At the DFT (PBEsol) level, HfIrCuIn (space group F-43m) shows a mean density of states in a window of roughly ±0.2 eV centred on EF of 0.589 states/eV per atom, an average vF of 4.451 10⁵ m/s, a polycrystalline shear modulus in the Voigt-Reuss-Hill approximation of 43.58 GPa, a Hill-averaged Young's modulus of 120.9 GPa, an elastic stiffness constant C11 of 200.2 GPa and an elastic stiffness constant C12 of 166.5 GPa.
At the HSE03 level, Ir7Co (space group Fm-3m) shows an elastic stiffness constant C44 of 265.3 GPa, a largest local magnetic moment (spin contribution) of 2.421 μB, a VRH Poisson's ratio of 0.239, a longitudinal wave speed cL in a polycrystal of 5.530 km s⁻¹, a polycrystalline shear wave velocity of 3.239 km s⁻¹ and a θD from the mean sound velocity of 444.8 K.
According to DD-PBE0, CsScSSe (space group R3m) has a calculated Eg of 2.39 eV.
At the DFT (PBEsol) level, Ir2PtAl3 (space group P4/mmm) (on the lattice of Co2PtAl3) shows a mean density of states in a window of roughly ±0.2 eV centred on EF of 0.191 states/eV per atom, a polycrystalline shear modulus in the Voigt-Reuss-Hill approximation of 140.2 GPa, a Hill-averaged Young's modulus of 373.1 GPa, an elastic stiffness constant C11 of 607.9 GPa, an elastic stiffness constant C12 of 206.5 GPa and an elastic stiffness constant C13 of 318.8 GPa.
At the r²SCAN+SOC level, TiV2SSe5 (space group P3m1) shows a net spin moment of 0.23 μB/atom.
According to r²SCAN+D3(BJ), C4H10N4S2 (space group P-1) (at 4 GPa) (remark: doubtful) has a reciprocal of the direction-averaged inverse hole effective mass of 1.922 m₀.
At the r2SCAN meta-GGA level, Co5Ni3Pd2 (space group Amm2) shows a calculated Eg of 0.00 eV.
At the r2SCAN meta-GGA level, Mg6Ni8ZnCd (space group Cmmm) shows a mean density of states in a window of roughly ±0.4 eV centred on EF of 0.407 states/eV per atom.
According to r2SCAN meta-GGA, CrCo2Ni9 (space group P4/mmm) has a net spin moment of 1.06 μB/atom.
At the HSE06 hybrid DFT level, Na2Ba2UO2S4 (space group P-1) (under biaxial strain of +3% in the (001) plane) shows a calculated Eg of 2.65 eV.
At the HSE06 hybrid DFT level, Hf2N2Se (space group P63/mmc) (-1.6% biaxial strain in the (0001) plane) shows a calculated Eg (direct) of 2.979 eV.
According to r2SCAN meta-GGA, Hf4TaC5 (space group I4/m) has an a-axis length of 7.272 Å, a lattice parameter c of 4.598 Å, a crystallographic density Dx of 13.04 g/cm^3 and a mean nearest-neighbor separation of 2.278 Å.
At the r2SCAN meta-GGA level, Pd3Cd7 (space group Im-3m) shows a mean atomic volume of 21.0 A^3/atom.
At the PET-MAD-S 1.6+D3(BJ) (machine-learned potential) level, CdHg2Zn2Se5 (space group R3m) (R3m ordering, 12% unlike pairs) shows a heat of formation of -0.56 eV atom⁻¹.
According to r2SCAN meta-GGA, In2Al5As4P3 (space group R3m) has a crystallographic density Dx of 3.856 g/cm^3, a mean nearest-neighbor separation of 2.451 Å, an a-axis length of 4.034 Å, a lattice parameter c of 69.43 Å and a mean bond length between the P site and its 4 nearest neighbours of 2.468 Å.
According to HSE06 hybrid DFT, SnGe3Se3Te (space group Amm2) (under biaxial strain of -1% in the (100) plane) has an energy at which optical absorption first reaches 10 per micrometre of 1.153 eV, a spectral reflectance at 589 nm of 61.88 %, a real refractive index (589 nm) of 5.470, an optical extinction coefficient at a wavelength of 589 nm of 3.942, a real refractive index (193 nm) of 1.219 and an optical extinction coefficient at a wavelength of 193 nm of 1.826.